monoclinic CrNb$_{8}$O$_{32}$Pr$_{7}$ (C2) was studied in HSE06 (remark: 4f levels left out), where its calculated bandgap energy equals 4.07 eV.
monoclinic Cs$_{2}$Te$_{3}$Th (C2/m) was studied in r2SCAN+rVV10, where its magnetic moment equals 0.00 μB/atom.
Within r2SCAN+rVV10, rhombohedral S$_{2}$Sb$_{2}$Te (R3m) is found to have a crystallographic density D$_{x}$ of 5.38 g/cm³, a ΔE vs. competing phases of 44 meV/atom and a cohesive energy E$_{c}$ of 3.06 eV/atom.
Within r2SCAN+rVV10, monoclinic CrPb$_{15}$S$_{48}$ (Cm) (remark: the magnetic order is undecided) is found to have a magnetic moment of 0.06 μB/atom.
orthorhombic TlVO$_{3}$ (thallium metavanadate) (Pbcm) was studied in r2SCAN, where its E$_{f}$ equals -2.10 eV/atom.
Within r2SCAN+rVV10, triclinic Bi$_{16}$Ge$_{16}$RhTe$_{47}$ (P1) is found to have a magnetic moment of 0.00 μB/atom.
tetragonal Ag$_{8}$Bi$_{7}$F$_{32}$Ru (I4/mmm) was studied in r2SCAN0, where its calculated bandgap energy equals 4.03 eV.
Within the study of adsorption in the RPA (on RPBE's orbitals and structures), the (0001) surface of Cu6ZnGe (P-6m2) is found to have an energy of on-top CO relative to the most favourable alternative site in the random-phase approximation of -0.10 eV.